DFT results

Crystal & Space group & Case & Functional & Remark & Vertical excitation energy from the defect level to the CBM, initial charge state -2 [eV] & E$_{em}$ for hole capture at q = -2 (vertical, if radiative) [eV] \\
\hline
α-Al$_{2}$O$_{3}$ & R$\bar{3}$c & tantalum interstitial, total spin moment of 2 μB in the -1 charge state and 1 μB in the -2 charge state, with a metastable structure in the -2 charge state & r²SCAN & one charge is never the lowest (negative U); the spin is unsure; such energies were too low in their lab check & 1.95 & 5.20 \\